First-principles data

We ran r²SCAN+rVV10//rev-vdW-DF2 on cyclo[C(O)CCHCHCHCH](ads) + O(ads) → cyclo[C(O)CCCHCHCH](ads) + OH(ads) on Ir(100) (remark: the same calculation in rev-vdW-DF2 missed its lab check; the barrier may be too low, as DFT didn't follow the whole path) and found that its activation energy relative to the separately adsorbed reactants is 1.01 eV.